{"formula": "shorted capacitor of wurtzite Al0.67Sc0.33N (0001) on Pt(111) and under Ti-ended TiN(111)", "case": "8 cation planes thick, ordered alloy with zigzag chains of the rarer cation, fcc Pt and rock-salt TiN strained to fit the film, abrupt single-domain model, at the top electrode", "xc": "TASK on r2SCAN+rVV10 geometries", "remark": "the same calculation in r2SCAN+rVV10 missed its lab check; the top electrode is strained by up to 5.6%; includes any change in the interface's bonding", "change in the electron barrier on polarization switching (pointing away from the electrode minus toward it) [eV]": -1.16}
{"formula": "a shorted capacitor of polar (Pca21) HfO2 (111) between N-ended VN(111) electrodes", "case": "6 cation planes thick, rock-salt VN strained to fit the film, abrupt single-domain model, polarization counted from cubic fluorite", "xc": "PBEsol on r2SCAN+rVV10 geometries", "remark": "the same calculation in r2SCAN+rVV10 missed its lab check; the electrode is strained by up to 7.3%; an electrode reconstructed; sensitive to the k-mesh; sensitive to spin; includes any change in the interface's bonding", "change in the electron barrier on polarization switching (pointing away from the electrode minus toward it) [eV]": -0.12}
{"formula": "shorted KNbO₃-based FeCAP (P4mm phase, (001) orientation) with Al(001) electrodes", "case": "16 cation planes thick, ending in NbO2 below and KO above, fcc Al strained to fit the film, abrupt single-domain model, at the top electrode", "xc": "r2SCAN+rVV10", "remark": "this method missed its lab check; an electrode reconstructed; sensitive to the k-mesh; carriers spilled into the film in r2SCAN+rVV10, so barriers and fields reflect a pinned band edge, not the interface; includes any change in the interface's bonding", "change in the electron barrier on polarization switching (pointing away from the electrode minus toward it) [eV]": 0.29, "change in the electron barrier on polarization switching (pointing away from the electrode minus toward it, scaled to a thick film) [eV]": 0.38, "effective screening length [Å]": 0.044}
{"formula": "wurtzite Al₀.₆₇Sc₀.₃₃N(0001) thin-film capacitor with its top and bottom Pt(111) electrodes shorted together", "case": "8 cation planes thick, ordered alloy with zigzag chains of the rarer cation, at -2% biaxial strain, fcc Pt strained to fit the film, abrupt single-domain model", "xc": "PBEsol on r2SCAN+rVV10 geometries", "remark": "the same calculation in r2SCAN+rVV10 missed its lab check; includes any change in the interface's bonding", "change in the electron barrier on polarization switching (pointing away from the electrode minus toward it) [eV]": -0.39}